DFT results

Task: estimate the r2SCAN result for O_i in a-In-Ga-O (In:Ga = 1:2) (site whose q = 0 relaxed structure is a peroxide, cation distances 1.97 Å (Ga) and 1.99 Å (Ga) for one O, 2.13 Å (Ga) and 2.23 Å (In) for the other) (remark: a learned potential made the glass; not checked against measurements, and a related check on crystals missed; a single hole may be bound too weakly; one site in one model).
Answer: effective correlation energy U_eff -0.54 eV